We ran PET-MAD-S 1.6 (machine-learned potential) on Pb3Si (space group R3m, #160) and found that its elastic constant C44 is 13.17 GPa, its ν (Hill average) is 0.343, its longitudinal sound velocity vl (polycrystalline) is 2.733 km s⁻¹, its aggregate shear-wave velocity VS is 1.336 km s⁻¹ and its Debye temperature from elastic constants is 135.6 K. When CoSb2 (space group Pnnm, #58) (under biaxial strain of -3% in the (010) plane) is calculated with PBEsol, the longest Co–neighbour distance in the first coordination sphere is 2.505 Å and the out-of-plane strain ε⊥ for the (010) orientation is 1.361 %. When In3Al3N4P2 (space group Cm, #8) is calculated with PBEsol, the volume per atom is 15 Å^3/atom. We ran PET-MAD-S 1.6 (machine-learned potential) on BAlAsSb (space group P3m1, #156) and found that its B0 is 68 GPa.